Formula, Symmetry, System, Theory, Remark, Result
copper iron tin sulfide, Fmm2, "uniaxial strain ∥ [100]: +1.5%, transverse dimensions constant", MACE-MPA-0 (machine-learned potential), -, energy relative to the unstrained structure 1.428 meV/atom; uniaxial stress σ (positive in tension) 1.496 GPa
kesterite copper zinc tin sulfide, -, [100] axis strained uniaxially by +4.5%, revPBE+D3(BJ), -, energy relative to the unstrained structure 6.485 meV/atom; uniaxial stress σ (positive in tension) 2.016 GPa
ordered Sn0.5Ge0.25Si0.25O2, Cmmm, "biaxial ε∥ = +3%, (001) plane", PBE, -, energy relative to the unstrained structure 17.91 meV/atom; average in-plane stress (tensile positive) 8.328 GPa
BiSmCuO4 (bismuth samarium copper oxide), I4mm, [100] axis strained uniaxially by +0.8%, PET-OMat-S (machine-learned potential), -, energy relative to the unstrained structure 0.357 meV/atom; uniaxial stress σ (positive in tension) 1.075 GPa
ordered Mg0.5Zn0.5O, P4/mmm, +1.5% biaxial (001) strain at constant perpendicular cell length, PET-OMAD-S (machine-learned potential), -, energy relative to the unstrained structure 4.721 meV/atom; average in-plane stress (tensile positive) 4.971 GPa
orthorhombic nickel germanide, Pnma, "biaxial ε∥ = -2.4%, (100) plane", PBEsol, doubtful, energy relative to the unstrained structure 9.674 meV/atom
KNaF2, R-3m, +6.75% shear strain between [11-20] and [0001], PBEsol, -, energy relative to the unstrained structure 6.171 meV/atom; stress in shear 1.900 GPa
InSbSeTe2, R3m, [1-100] axis strained uniaxially by +1.5%, LDA, -, energy relative to the unstrained structure 1.175 meV/atom; uniaxial stress σ (positive in tension) 0.879 GPa